Fe7Co [Cmmm] was studied in DFT-PBEsol, where its crystallographic density D_x equals 8.534 g/cm^3, its mean nearest-neighbor separation equals 2.420 angstrom, its cell length a equals 5.590 angstrom, its b-axis lattice constant equals 7.916 angstrom, its cell parameter along the c axis equals 3.956 angstrom and its average nearest-neighbor distance at the 8-coordinate Co site equals 2.422 angstrom.
Na2Ca2SbAs [Pmm2] was studied in DFT-PBE, where its crystallographic density D_x equals 3.099 g/cm^3, its mean nearest-neighbor separation equals 2.944 angstrom, its cell length a equals 4.235 angstrom, its b-axis lattice constant equals 5.007 angstrom, its cell parameter along the c axis equals 8.159 angstrom and its average nearest-neighbor distance at the 3-coordinate Na site equals 2.809 angstrom.